DFT results

At the r2SCAN level, ZnMgNaBO₃Br₂ (space group R3, rhombohedral) shows a lowest optical-branch frequency at the BZ center (negative for an imaginary mode) of 34.18 cm⁻¹, an average high-frequency dielectric constant of 2.481, a n_avg (long-wavelength limit, mean over directions) of 1.575 and a birefringence (ne − no) of 0.021.

At the SevenNet-l3i5 (machine-learned potential) level, Mo₃Au₂ intermetallic (space group I4/mmm, tetragonal) shows a lowest optical-branch frequency at the BZ center (negative for an imaginary mode) of 91.60 cm⁻¹.